DFT (r2SCAN) gives cubic GaPtSb (#216) a per-atom electron population of the occupied Sb(5s) states of 1.6, an occupied Sb 5s band centre relative to E$_F$ of -10.04 eV, a per-atom electron population of the occupied Sb(5p) states of 3.1 and an occupied Sb 5p band centre relative to E$_F$ of -4.50 eV.
r2SCAN+rVV10 predicts that Ba3Si2As4 (C2/c) has a per-atom electron population of the occupied Ba(5p) states of 6.0, a Ba 5p-band center vs. VBM (occupied states) of -13.39 eV, a per-atom electron population of the occupied Si(3p) states of 2.6, a per-atom electron population of the occupied As(4s) states of 1.7, an As 4s-band center vs. VBM (occupied states) of -10.07 eV and a per-atom electron population of the occupied As(4p) states of 4.3.
r2SCAN+rVV10 predicts that orthorhombic Ag$_3$F$_8$Nb (#21) has a per-atom electron population of the occupied Ag(4d) states of 9.9, an Ag 4d-band center vs. VBM (occupied states) of -1.52 eV, a per-atom electron population of the occupied Nb(4d) states of 2.2, a Nb 4d-band center vs. VBM (occupied states) of -7.10 eV, a per-atom electron population of the occupied F(2p) states of 5.6 and a F 2p-band center vs. VBM (occupied states) of -5.18 eV.
r2SCAN+rVV10 gives monoclinic AtF$_2$Tl$_3$ (#11) a per-atom electron population of the occupied Tl(6s) states of 1.8, a Tl 6s-band center vs. VBM (occupied states) of -3.79 eV, a per-atom electron population of the occupied Tl(6p) states of 0.7, a Tl 6p-band center vs. VBM (occupied states) of -3.15 eV, a per-atom electron population of the occupied At(6p) states of 5.1 and an At 6p-band center vs. VBM (occupied states) of -1.26 eV.
DFT (r2SCAN) gives monoclinic B$_8$Ge$_2$H$_2$K$_4$O$_{19}$ (#15) a per-atom electron population of the occupied H(1s) states of 0.4, a H 1s-band center vs. VBM (occupied states) of -7.21 eV, a per-atom electron population of the occupied B(2p) states of 1.1, a B 2p-band center vs. VBM (occupied states) of -5.05 eV, a per-atom electron population of the occupied O(2p) states of 5.0 and an O 2p-band center vs. VBM (occupied states) of -3.10 eV.
DFT (r2SCAN) predicts that monoclinic CoNbRbSe$_3$ (#11) has a per-atom electron population of the occupied Se(4p) states of 4.7 and a Se 4p-band center vs. VBM (occupied states) of -3.55 eV.
DFT (r2SCAN) gives HfTi2Si2 (P4/mbm) a per-atom electron population of the occupied Hf(5d) states of 3.2, an occupied Hf 5d band centre relative to E$_F$ of -1.77 eV, a per-atom electron population of the occupied Ti(3d) states of 3.0, an occupied Ti 3d band centre relative to E$_F$ of -1.60 eV, a per-atom electron population of the occupied Si(3p) states of 3.0 and an occupied Si 3p band centre relative to E$_F$ of -3.30 eV.
DFT (r2SCAN) gives tetragonal Au$_3$Fe (#123) a per-atom electron population of the occupied Fe(3d) states of 6.6, an occupied Fe 3d band centre relative to E$_F$ of -3.31 eV, a per-atom electron population of the occupied Au(5d) states of 9.7 and an occupied Au 5d band centre relative to E$_F$ of -4.57 eV.